Formula, Symmetry, Case, expt., Method, Remark, Result
HfTiSi4C6, "Cm, #8", -, -, MACE-MPA-0 (machine-learned potential), -, wavenumber of the lowest-lying optical phonon at the Brillouin zone centre (negative if imaginary) 104.4 cm^-1
GdSc2ZnN, "P4/mmm, #123", -, -, HISS, -, average volume per atom 18.8 Å³ per atom
UWB4, "Cmmm, #65", +2% biaxial strain parallel to (001), -, r²SCAN, -, mean density of states in a window of roughly ±0.4 eV centred on EF 0.479 states/eV per atom; electron spin polarization in an energy window around EF 30.21 %
U2OsC2, "I4/mmm, #139", +3.6% biaxial strain parallel to (001), -, LDA, -, wavenumber of the lowest-lying optical phonon at the Brillouin zone centre (negative if imaginary) 81.90 cm^-1
C10H8BrAs3O2, "P21/m, #11", -, -, B1WC, -, calculated direct band gap 2.533 eV
Fe5Ga2Si, "I4/mmm, #139", -, -, PBEsol, -, average volume per atom 10.9 Å³ per atom
Ni3N, P6322, +1% biaxial strain in the (10-10) plane, -, HISS, -, "mean density of states in a window of roughly ±0.2 eV centred on EF 0.320 states/eV per atom; strain energy 1.896 meV per atom; average in-plane normal stress (+ tensile, − compressive) 3.208 GPa"
carbon dioxide, "Pbcn, #60", pressure: 2 GPa, "CO2 (cubic, Pa-3) at ambient pressure: density 1.56 g/cm³ (194 K)", HSE06+D3, -, cell parameter a 4.590 Å; b 6.062 Å; c 5.634 Å; theoretical density 1.865 g/cm^3; average nearest-neighbor distance ⟨dNN⟩ 1.161 Å; shortest center-to-vertex distance in the O coordination polyhedron 1.161 Å
CsNaMgPb, "Ama2, #40", under uniaxial strain of -1.5% in the [001] direction, -, HSE06, -, calculated energy gap 0.00 eV
Sc5Ni4Ga, "P4/mmm, #123", -, -, vdW-DF2, doubtful, mean density of states in a window of roughly ±0.2 eV centred on EF 0.715 states/eV per atom
Pt3RuNi4, "Pmm2, #25", -, -, AM05, -, mean density of states in a window of roughly ±0.2 eV centred on EF 1.613 states/eV per atom; electron spin polarization in an energy window around EF -40.23 %; largest atomic spin magnetic moment 0.613 μ_B
Co5Al6, "Immm, #71", "uniaxially strained by +1.6% along [100], zero transverse strain", -, PBEsol, -, mean density of states in a window of roughly ±0.4 eV centred on EF 0.468 states/eV per atom; strain energy 3.142 meV per atom; uniaxial stress (tension positive) 5.125 GPa